DFT results

formula & space group & system & functional & remark & result \\
\hline
elementary step Mo(NH3)Br4* → Mo(HBr)(NH2)Br3* on β-Mo2N(001) with Mo/N termination & - & - & harmonic transition-state theory on r2SCAN+rVV10//rev-vdW-DF2 & the same calculation in rev-vdW-DF2 missed its lab check on barriers; may include the slab's own magnetism & log10 of the forward rate coefficient in s⁻¹ at 200 °C -3.1; log10 of the forward rate coefficient in s⁻¹ at 300 °C -0.5; log10 of the forward rate coefficient in s⁻¹ at 400 °C 1.4; base-10 logarithm of the reverse reaction rate constant in s⁻¹ at 300 °C 10.1 \\
gaseous Ru(dmae)2⁻ & - & doublet, anion of: bis(2-dimethylaminoethoxo)ruthenium & ωB97X-D3(BJ) & - & center-to-ligand Ru-O separation 2.056 Å; center-to-ligand Ru-N separation 2.140 Å; N-Ru-N bond angle 180 deg; θ_min(N–Ru–O) 84 deg; maximum N-Ru-O angle 96 deg; O-Ru-O bond angle 178 deg \\
non-crystalline SiO2 with 4.1 surface OH groups per square nanometer & - & reaction O-H* + HfCp(NMe2)3 → O-Hf(C5H5)(NMe2)2* + HNMe2 (HfCp(NMe2)3 = (cyclopentadienyl)tris(dimethylamido)hafnium) at a full inhibitor layer of 2,2,6,6-tetramethyl-3,5-heptanedione (enol) (bound by Hthd + OH* → C11H19O2* + H2O; 1.4 per nm²), 1.45 nm² cell, gas at 10 Pa & transition-state theory on HSE06-D3(BJ)//r2SCAN+rVV10 & not checked against measurements; one patch of a glass that a learned potential made; the reference layer relaxed to a lower form; the slab has a lower form; with estimated vibrations & log₁₀ of the net reaction rate per surface site (s⁻¹) at 150 °C, side reactions ignored -13.0; log₁₀ of the net reaction rate per surface site (s⁻¹) at 250 °C, side reactions ignored -11.6; log₁₀ of the net reaction rate per surface site (s⁻¹) at 350 °C, side reactions ignored -10.7 \\
antipolar Pbca Hf0.5Zr0.5O2 (210) slab in vacuum (12 cation layers) & - & indexed on a 10.0 × 5.2 × 5.1 Å cell, Hf and Zr in alternate planes, bare & r2SCAN+rVV10 & this method missed its lab check & cation interlayer relaxation Δd_1,2 vs. bulk (counted from the higher-E_vac surface) -17.6 %; cation interlayer relaxation Δd_2,3 vs. bulk (counted from the higher-E_vac surface) 8.2 %; cation interlayer relaxation Δd_3,4 vs. bulk (counted from the higher-E_vac surface) -4.6 %; cation interlayer relaxation Δd_4,5 vs. bulk (counted from the higher-E_vac surface) 1.6 %; cation interlayer relaxation Δd_5,6 vs. bulk (counted from the higher-E_vac surface) -1.0 %; cation interlayer relaxation Δd_6,7 vs. bulk (counted from the higher-E_vac surface) 0.6 % \\
Y silicate Y-O bond cleavage by H3PO4 (Y(OH)2(H2O)-OSi(OH)3 cluster, water as solvent) & - & 3 further explicit waters, etchant at 1 mol/L, a path on which the metal first binds the new group & LC-ωPBE-D3(BJ)/SMD//B3LYP-D4 & this method missed its lab check; includes the metal's uptake of water; the metal may hold too few waters; forms with a further bridge, which can be much lower, were left out & G(reactant complex) − G(separated reactants) at 25 °C -101.5 kJ mol⁻¹; Gibbs free energy change at 25 °C from the separated reactants to transition state 1 (Y-O bond-forming step) -86.5 kJ mol⁻¹; ΔG of the first intermediate (bond unbroken, new non-aqua ligand on the metal) vs. separated reactants at 25 °C -130.1 kJ mol⁻¹; Gibbs free energy change from the isolated reactants to the second transition state (involving 2 H transfers) at 25 °C -108.3 kJ mol⁻¹; second-intermediate free energy referenced to the free reactants (bond not yet broken, entering group other than water bonded to the metal, 25 °C) -114.5 kJ mol⁻¹; product-complex free energy at 25 °C, referenced to the free reactants -100.9 kJ mol⁻¹ \\
gaseous PdMe & - & name: methylpalladium & ωB97M-V without VV10//ωB97X-D3(BJ) & not checked against measurements & α_iso (static, electronic) 7.22 Å³ \\
gas-phase dissociative ionization e⁻ + (CH2SiH2)2 → C2H7Si2⁺ (SMILES [CH]1[SiH2]C[SiH2]1) (rearranged) + H + 2 e⁻ & - & parent molecule: 1,3-disilacyclobutane & B2GP-PLYP-D3(BJ)//ωB97X-D3(BJ) & not checked against measurements & thermochemical threshold at 0 K 10.59 eV \\
the gas-phase dissociative ionization e⁻ + Hhfac → CF3C(O)CHC(CF2)OH + F⁺ + 2 e⁻ & - & parent molecule: hexafluoroacetylacetone (enol) & PBE0-D3(BJ)//ωB97X-D3(BJ) & - & thermochemical threshold at 0 K 22.02 eV \\
amorphous indium gallium zinc oxide with an atomic ratio of In:Ga:Zn = 4:1:1 & - & O atom (neighbours Ga at 1.82 Å (which has 3 O), In at 2.15 Å (5 O), In at 2.24 Å (6 O), In at 2.37 Å (6 O); 4.18 Å from the defect) at an O vacancy holding one H (charge 0; as H on metal; the missing O was bonded to 3 In and 1 Ga; nearest metals In at 2.1 Å, In at 2.4 Å, Ga at 2.6 Å, In at 3.0 Å and In at 3.0 Å) & LAK on r2SCAN geometries & not checked against measurements; a learned potential made the glass; this form is never the stable one in HSE06 & isotropic component of the ¹⁷O hyperfine tensor -31.6 MHz; oxygen-17 principal hyperfine parameter A of smallest magnitude -20.9 MHz; oxygen-17 principal hyperfine parameter A of intermediate magnitude -21.3 MHz; principal ¹⁷O hyperfine coupling constant of largest magnitude -52.6 MHz \\
the gas-phase dissociative ionization e⁻ + InH2(NMe3) → InH(NMe3)⁺ + H + 2 e⁻ & - & - & B2GP-PLYP-D3(BJ)//ωB97X-D3(BJ) & not checked against measurements & thermochemical threshold at 0 K 8.19 eV \\
amorphous InGaZnO4 of low density (5.53 g/cm³) & - & O atom (neighbours Ga at 1.77 Å (which has 3 O), In at 2.18 Å (5 O), In at 2.21 Å (5 O); 2.66 Å from the defect) at an O vacancy (charge +2; the missing O was bonded to 1 In, 1 Ga and 2 Zn; nearest metals Ga at 2.4 Å, In at 2.5 Å, Zn at 2.5 Å, Zn at 2.8 Å and Ga at 3.2 Å) & r2SCAN ΔSCF & not checked against measurements; a learned potential made the glass; without the cell's charged background, about 0.2 eV higher per unit of positive charge & O 1s core-level shift (CLS) from the mean O binding energy in the pristine film 0.35 eV \\
bare TiN(100) & - & HfCl4 adsorbed on a full inhibitor layer of butanethiol (bound by BuSH → C4H9S* + ½ H2; 5.6 per nm²), 1.78 nm² cell & optB88-vdW//r2SCAN+rVV10 & not checked against measurements; the reference layer relaxed to a lower form & molecular adsorption energy (negative if bound) -0.44 eV \\
the reaction MoI2* → MoI* + I* on Si-terminated Mo3Si(110) & - & - & RPBE//rev-vdW-DF2 & - & reaction barrier measured from the adsorbed reactant 0.33 eV \\
antipolar orthorhombic (Pbca) ZrO2 with Si on 6.25% of the cation sites & - & clamped to the polar phase's (111) plane at +2% biaxial strain, in its own lowest orientation, one quasi-random Zr30Si2O64 cell & DFT (r2SCAN) & not checked against measurements & energy with respect to the monoclinic-phase film 50.1 meV per formula unit \\
CH2F2 adsorbed on bare cubic TaN(100), distorted & - & coverage 0.65 per nm², intact & rev-vdW-DF2 & the thin slab distorts; the surface is metastable, as it has a lower form & min. d(F–Ta), adsorbate F to surface Ta 2.61 Å \\
cerium-doped Hf0.25Zr0.75O2 in the polar Pca2_1 phase, Ce on 6.25% of cation sites & - & stress-free, one quasi-random Zr23Hf7Ce2O64 cell & DFT (LDA) & - & mean static relative permittivity at constant strain 25.0; long-axis (a) static dielectric constant, strain-clamped 21.7; constant-strain static dielectric constant, b-axis component 27.0; static relative permittivity εr along the polar c-axis at constant strain 26.3 \\
decomposition of adsorbed CH3CH2C(C)(O)CHCHC to adsorbed CH3CH2C(O)CHCHC and adsorbed atomic carbon on the Rh(211) surface & - & - & r2SCAN+rVV10//rev-vdW-DF2 & the same calculation in rev-vdW-DF2 missed its lab check; the slab's lower magnetic state isn't used & reaction barrier measured from the adsorbed reactant 0.88 eV \\
Ruddlesden-Popper Sr2TiO4 with 1 La and 1 Na substituting for Sr per 4 formula units & - & lowest arrangement found, stress-free, space group Cm, the ideal Ruddlesden-Popper cell's axes a ≤ b & DFT-PBEsol & not checked against measurements; the cell is polar, so this may be a frozen ferroelectric's response; includes local shifts around the defects & formal-charge ionic polarization 5.5 μC cm⁻² \\
monoclinic HfO2 & P21/c & In on Hf's site next to a vacancy of O, charge +1, on the O site with 3 Hf at 2.04 to 2.14 Å & DFT (r2SCAN) & such values missed their lab check, which had only other elements; the frozen core may make Hf's shifts 10 to 20% too large & Hf 4f EB(defective) − EB(pristine) in the initial-state picture for an atom 2.8 Å from the defect centre 0.25 eV; Hf 4f EB(defective) − EB(pristine) in the initial-state picture for an atom 3.2 Å from the defect centre 0.38 eV; Hf 4f EB(defective) − EB(pristine) in the initial-state picture for an atom 4.4 Å from the defect centre 0.02 eV; Hf 4f EB(defective) − EB(pristine) in the initial-state picture for an atom 5.2 Å from the defect centre 0.44 eV \\
clean C54-TiSi2(001) & - & bis(cyclopentadienyl)ruthenium adsorbed, 1.57 nm² cell, gas at 10 Pa & transition-state theory on r2SCAN+rVV10 & not checked against measurements; includes a rearrangement of the surface; the adsorbed molecule has a nearly broken bond; the slab has a lower form & log10 of the equilibrium fractional coverage by the intact molecule at 250 °C, ignoring reactions 0.0 \\
gas-phase ion-pair formation e⁻ + BaMe → Ba⁺ + CH3⁻ + e⁻ & - & - & r2SCAN-D4//ωB97X-D3(BJ) & not checked against measurements & thermochemical threshold at 0 K 7.09 eV \\
slab model of the orthorhombic Pca21 ZrO2 (011) surface (free-standing, 8 cation layers) & - & polar axis c, with 3 HCl taken up on each face per 38 Å² cell & r2SCAN+rVV10 & not checked against measurements; it may have no barrier to the lower form; some molecules are loosely bound and turn easily; sensitive to the arrangement of H; only metastable; the k-mesh can miss a band edge & electron affinity from the bulk CBM at the positive polar surface 3.59 eV; bulk-referenced electron affinity (negative polarization face) 4.76 eV \\
titanium-doped ZrO2 in the polar Pca2_1 phase, Ti on 6.25% of cation sites & - & (001) film at -1% biaxial strain, one quasi-random Zr30Ti2O64 cell, uniform polarization reversal with oxygen crossing the cation planes, through Pbcm & DFT-PBEsol & not checked against measurements & ferroelectric switching energy barrier 117.7 meV per formula unit; ΔE between final and initial polarization states, E_final − E_initial, with dopants kept on their original sites 0.2 meV per formula unit; Ps = ΔP/2 along the c axis 65.8 μC cm⁻² \\
a parallel bilayer of HfSe2 on ZrSe2 sliding from AbC AbC to AbC BcA stacking & - & sites lettered from the bottom, anions in capitals, strained to a common lattice & DFT (LDA) & not checked against measurements; rough, as the gap is nearly or fully closed & change in the electrostatic potential discontinuity, top-side minus bottom-side vacuum -34.8 mV; switchable out-of-plane polarization P_2D (half the absolute change in dipole per area) 0.154 pC/m; sliding barrier (out of AbC AbC stacking) 52.31 meV per unit cell; sliding barrier per area (out of AbC AbC stacking) 4.433 meV/Å²; sliding barrier (out of AbC BcA stacking) 0.61 meV per unit cell; peak interlayer shear stress (out of AbC AbC stacking) 720 MPa \\
amorphous indium gallium zinc oxide with an atomic ratio of In:Ga:Zn = 2:2:1 & - & O atom (bonded to 1 In and 2 Ga at 1.85 to 2.11 Å), defect-free, quenched sample 4 & LAK on r2SCAN geometries & such values missed their lab check; a learned potential made the glass & NQCC C_Q for ¹⁷O 3.09 MHz \\
Heusler LuCu2In & Fm-3m & (110) top surface, current along [1-10], single crystal with fully diffuse surfaces & r2SCAN + a Boltzmann size-effect model & not checked against measurements; its bulk resistivity comes from a calculation that missed its lab check & square-wire resistivity at 295 K and 5 nm linewidth 46.0 μΩ·cm; square-wire resistivity at 295 K and 10 nm linewidth 29.2 μΩ·cm; square-wire resistivity at 295 K and 20 nm linewidth 21.0 μΩ·cm \\
amorphous Ga-Zn oxide (Ga:Zn = 1:2) & - & O atom (bonded to 2 Ga and 1 Zn at 1.88 to 2.03 Å), defect-free, quenched sample 2 & r2SCAN with semicore states & such values missed their lab check; a learned potential made the glass & NQCC C_Q for ¹⁷O 5.78 MHz \\
O_i in a-In-Ga-Zn-O (In:Ga:Zn = 1:1:2) & - & at a site where it rests at charge 0 as a peroxide ion, with O bonded to Ga at 1.96 Å, Zn at 2.06 Å, and O bonded to Ga at 1.88 Å, Zn at 1.93 Å & HSE06 (relaxed in HSE06) & a learned potential made the glass; not checked against measurements, and a related check on crystals missed; the RPA puts such levels lower in energy; one site in one model & (0/−2) thermodynamic transition level below the conduction band edge 1.42 eV \\
chlorine at the coincidence-lattice interface of rhodium (111) with the oxygen-terminated (0001) face of α-quartz SiO2 & - & most stable interstitial site, one solute atom per 0.81 nm², matched at 13:4 surface cells, rotated by 13.9°, SiO2 strained by -1.5% and -1.5% & DFT (r2SCAN) & not checked against measurements; an idealized interface, with no sites tried inside the SiO2; a lower, rearranged form isn't counted & E_seg relative to a substitutional site in bulk Rh (negative if bound) -2.44 eV \\
aluminum (Al) & Fm-3m & open [11-2] step on the (111) surface, unreconstructed, one layer high, from the vicinal (354) surface with terraces 11.4 Å wide & r2SCAN+rVV10 on rescaled PBEsol geometries & rough, as it depends on the slab's thickness; such dipoles came out smaller than the few measured ones & step-induced dipole moment μ per edge repeat (μ > 0 lowers the work function) -0.124 D \\
α-alumina & - & Br replacing O & DD-RSH-CAM & a further charge may be stable; a lower state may be missing; the carriers may be the host's own; a charge may not be stable; this method missed its lab check & highest stable defect charge state 3 e \\
unpassivated silicon (100) in the p(2×2) tilted-dimer structure & - & intact adsorbed HNMe2, coverage 0.85 per nm² & r2SCAN on r2SCAN+rVV10 geometries & - & vacuum-level shift upon adsorption (vs. the adsorbate-free surface) -1.04 eV \\